Simulation summary

short-circuited capacitor of tetragonal P4mm KNbO3(001) with Ni-terminated NiAl(001) electrodes, 16 cation planes, lower termination NbO2, upper termination KO, CsCl-structured NiAl electrodes epitaxially strained to the film, no intermixing, single domain, P away from the lower interface; r2SCAN+rVV10 (remark: not checked against measurements; sensitive to the k-mesh; carriers spilled into the film in r2SCAN+rVV10, so barriers and fields reflect a pinned band edge, not the interface); out-of-plane electric field E_film (negative if opposed to the polarization P): -0.5 MV/cm
Si2N2O, N primary knock-on atom (PKA), sinoite, lattice axes ordered c < b < a, site with 3 bonds to Si, 200-atom cell, 0 K, primary knock-on directed roughly 3° off [-100], 76° from the nearest bond direction, line passing 0.2 Å from the N atom 3.9 Å ahead; r2SCAN molecular dynamics (remark: this method missed its lab check in oxides; from the kinematics of one head-on collision with a free atom); minimum hydrogen ion kinetic energy to reach the recoil threshold for any stable defect: 71.9 eV; minimum helium ion kinetic energy to reach the recoil threshold for any stable defect: 26.0 eV; minimum boron ion kinetic energy to reach the recoil threshold for any stable defect: 18.3 eV; minimum fluorine ion kinetic energy to reach the recoil threshold for any stable defect: 18.4 eV; minimum argon ion kinetic energy to reach the recoil threshold for any stable defect: 23.4 eV; minimum arsenic ion kinetic energy to reach the recoil threshold for any stable defect: 33.9 eV
lone Si atom on a substrate-free monolayer of hexagonal BN with one vacant B site; rev-vdW-DF2 on r2SCAN+rVV10 geometries (remark: r2SCAN+rVV10 missed the one such barrier measured; only between two bound sites, not for getting free; leaving the opening costs more; partly strain, at r2SCAN+rVV10's lattice constant); activation energy for crossing the sheet from the site where it lands: 2.11 eV
zinc blende Al0.67Sc0.33N with Zn on 8.33% of the cation sites and Ti on 8.33% of the cation sites, stress-free, one quasi-random Al24Sc16Ti4Zn4N48 cell; r2SCAN+rVV10 (remark: the same calculation in HSE06 missed its lab check); calculated electronic band gap (counting any defect levels): 2.14 eV
a 3-atom In cluster on bare GaAs(110), lowest form found, unreacted with the surface; DFT (PBEsol) (remark: the same calculation in r2SCAN+rVV10 missed its lab check; the flat form isn't level); energy per atom to break the cluster up completely into isolated adatoms on the surface: 0.27 eV; E_(N−1) + E1 − EN (adsorbed clusters and isolated adatom): 0.43 eV; mean adsorption energy per atom relative to free atoms (positive = exothermic): 2.34 eV
beta-Si3N4 in P63/m, silver interstitial, charge 0, spin 1/2, about C3h symmetry, nucleus: Si with 4 N at 1.72 to 1.77 Å, 2.71 Å from the atom with the most spin, mean of 3 alike; DD-PBE0 on HSE06 geometries (remark: the isotropic part lacks core polarization); isotropic part of the ²⁹Si hyperfine tensor: 3.85 MHz; anisotropic ²⁹Si hyperfine constant b (A∥ = a + 2b): -1.00 MHz
α-GaN, lithium at the gallium position adjacent to aluminum at the gallium position, charge -1, spin 1/2, about C1 symmetry, nucleus: Ga with 4 N at 1.93 to 1.96 Å, 1.94 Å from the atom with the most spin, the lower in isotropic coupling's size of 2 such; DD-PBE0 on HSE06 geometries; ⁶⁹Ga quadrupolar coupling constant CQ: 15.2 MHz; spin density integrated over the atom's Voronoi cell: -0.005 electrons
prereaction complex for the ligand exchange ScBr3(g) + SiH2I2(g) → ScBr2I(g) + SiH2BrI(g), spin-zero state; ωB97X-D3(BJ); distance between the Si and Br atoms that become bonded in the reaction: 3.52 Å; bond order (Mayer) of the Si–Br bond formed on going from reactants to products: 0.06